Calculated properties

crystal	symmetry	system	method	result
Cd$_2$YAg	Imm2, orthorhombic	-	DFT-PBEsol	elastic-constant Debye temperature T$_D$ 214.9 K
HfCu$_2$Si$_2$	I4/mmm, tetragonal	lead on the silicon site, on 1 of 10 sublattice sites	r2SCAN+SOC	N(E) within ~0.4 eV of E$_F$ 0.274 states/eV per atom